{"formula": "AuAlTe", "sg": "C2/m", "case": "T/K = 300", "xc": "r²SCAN+rVV10", "remark": "metallic, and in good metals electrons carry most of the heat; the lattice part leaves out scattering by electrons, so may be too high", "lattice contribution to the thermal conductivity [W/mK]": 4.5, "lattice thermal conductivity κl in the absence of isotopic disorder [W/mK]": 4.6, "κL at 100 nm grain size [W/mK]": 3.0, "lattice heat diffusivity [mm²/s]": 2.8, "heat capacity at constant volume (Cv) [MJ/(m³ K)]": 1.60, "heat-capacity-weighted mean anharmonic linewidth relative to frequency (%)": 1.3}
{"formula": "Zn₂Si₂As₃P", "sg": "C2", "case": "T/K = 600", "xc": "DFT-r2SCAN", "a-axis lattice thermal conductivity [W/mK]": 9.0, "lattice thermal conductivity along [010] [W/mK]": 9.3, "lattice thermal conductivity along the c axis [W/mK]": 9.5}
{"formula": "Ba₂YInS₅", "sg": "Cmc2₁", "case": "T/K = 300", "xc": "r²SCAN+rVV10", "a-axis lattice thermal conductivity [W/mK]": 3.8, "lattice thermal conductivity along [010] [W/mK]": 1.1, "lattice thermal conductivity along the c axis [W/mK]": 1.7}
{"formula": "spinel manganese(IV) oxide", "case": "T/K = 300", "xc": "r²SCAN+U", "lattice contribution to the thermal conductivity [W/mK]": 49, "lattice thermal conductivity κl in the absence of isotopic disorder [W/mK]": 49, "κL at 100 nm grain size [W/mK]": 22, "lattice heat diffusivity [mm²/s]": 19, "heat capacity at constant volume (Cv) [MJ/(m³ K)]": 2.59, "heat-capacity-weighted mean anharmonic linewidth relative to frequency (%)": 0.36, "experiment": "MnO2 (phase not stated): thermal conductivity 7.234 W/(m K) (298 K)"}
{"formula": "Na₄HgAs₂", "sg": "R3̄m", "case": "T/K = 300", "xc": "r²SCAN+rVV10", "a-axis lattice thermal conductivity [W/mK]": 2.0, "lattice thermal conductivity along [010] [W/mK]": 2.0, "lattice thermal conductivity along the c axis [W/mK]": 1.7}
{"formula": "MgCoF₆", "sg": "R3̄", "case": "T/K = 600", "xc": "r²SCAN+U", "lattice contribution to the thermal conductivity [W/mK]": 4.1, "lattice thermal conductivity κl in the absence of isotopic disorder [W/mK]": 4.1, "κL at 100 nm grain size [W/mK]": 3.5, "lattice heat diffusivity [mm²/s]": 1.2, "heat capacity at constant volume (Cv) [MJ/(m³ K)]": 3.46, "heat-capacity-weighted mean anharmonic linewidth relative to frequency (%)": 5.0}
{"formula": "ZnAl2Se4", "sg": "Fd-3m", "case": "at 300 K", "xc": "DFT-r2SCAN", "lattice contribution to the thermal conductivity [W/mK]": 8.2, "lattice thermal conductivity κl in the absence of isotopic disorder [W/mK]": 8.3, "κL at 100 nm grain size [W/mK]": 4.4, "lattice heat diffusivity [mm²/s]": 4.5, "heat capacity at constant volume (Cv) [MJ/(m³ K)]": 1.81, "heat-capacity-weighted mean anharmonic linewidth relative to frequency (%)": 1.9}
{"formula": "NiAu2GaO6", "sg": "C2/c", "case": "at 600 K", "xc": "r²SCAN+U", "a-axis lattice thermal conductivity [W/mK]": 6.4, "lattice thermal conductivity along [010] [W/mK]": 6.9, "lattice thermal conductivity along the c axis [W/mK]": 3.5}